Computed values

We ran HSE06 ΔSCF on r²SCAN geometries on a Zn atom (neighbours O at 1.93, 1.94 and 1.99 Å; H at 1.72 Å; nearest metal Zn at 2.88 Å; 1.72 Å from the defect) at an O vacancy holding two H (charge 0; as two H on metals; the missing O was bonded to 2 In and 2 Zn; nearest metals Zn at 2.1 Å, In at 2.2 Å, Zn at 2.6 Å, In at 3.2 Å and Ga at 3.4 Å) in InGaZnO4 in a low-density amorphous state at 5.24 g/cm³ (remark: not checked against measurements; a learned potential made the glass; includes a lasting rearrangement of the glass) and found that its core-level Zn 2p binding-energy shift (relative to its element's mean in the defect-free film) is -0.12 eV.